PBEsol+DMFT at 600 K with no U on the anions gives trigonal manganese niobium oxide Mn3Nb6O11 (P-3m1) (double counting: following, bands: pbesol, kelvin: 600, wavelength: 633) an E_g (paramagnetic, DMFT optics) of 0.3 eV, a DMFT reflectance at 633 nm of 40 %, a DMFT absorption coefficient at 633 nm of 31.2 per μm, a photon energy at α = 5 × 10⁴ cm⁻¹ for an insulator in DMFT of 1.4 eV and a fraction of incident solar energy absorbed by the 200 nm insulating layer in DMFT of 77 %.
isotropic Eliashberg theory in r2SCAN predicts that hexagonal magnesium molybdenum boride MgMoB4 (P6/mmm) (spin-orbit: if heavy) has an isotropic Eliashberg T_c of 0.2 K.
DFT-r2SCAN predicts that orthorhombic As2Ge2S7 (Fdd2) has a static k value of 5.0.
DFT-HSE06 gives cubic GeO6Pb2Ti (Fm-3m) a calculated direct band gap of 3.66 eV, a calculated fundamental gap including spin–orbit effects of 3.35 eV, a crystal density of 9.00 g/cm3 and a formation energy ΔE_cp relative to the most competing phases of 108 meV atom⁻¹.
DFT-HSE06 gives tetragonal magnesium zinc sulfide MgZnS2 (I-42d) a calculated direct band gap of 3.94 eV.
DFT-r2SCAN gives the (13-41) surface of rhombohedral lanthanum osmium iridium antimonide LaOs3IrSb12 (R-3) a workfunction of 4.47 eV.
DFT-r2SCAN gives tetragonal Co-Ni compound CoNi (I4_1/amd) an enthalpy of formation of -0.01 eV atom⁻¹.
DFT-r2SCAN gives orthorhombic cesium copper sulfide CsCuS2 (Cmcm) a net spin moment of 0.00 μB per atom.